Computed values

Q: What does r²SCAN+rVV10 give for the etch step (*O)SiF3 + H2S(g) → *OH + SiF3(SH)(g) (H2S breaking the last Si-O back bond; once the site has reacted with 2 HF) on α-cristobalite SiO2(101) with 4.9 single silanols per nm² (1.63 nm² cell) (remark: charges from the smooth valence density)?
A: The net Bader charge on the Si atom involved in the reaction at the transition state is 3.20 e, the net Bader charge on the O atom involved in the reaction at the transition state is -1.53 e, the net Bader charge on the S atom involved in the reaction at the transition state is -0.46 e and the net Bader charge on the H atom involved in the reaction at the transition state is 0.52 e.